Computed values

Calculations on Ga on the P site (Ga_P) in zinc-blende gallium monophosphide (charge 0, spin 1, about C3v symmetry, nucleus: Ga with 1 Ga at 2.35 Å and 3 P at 2.36 to 2.37 Å, 2.35 Å from the atom with the most spin) with DD-PBE0 on HSE06 geometries (remark: the ground state is unsure; the isotropic part lacks core polarization) yield an isotropic ⁶⁹Ga hyperfine coupling a of -59.0 MHz and an axial ⁶⁹Ga hyperfine coupling b (A∥ = a + 2b) of -0.76 MHz.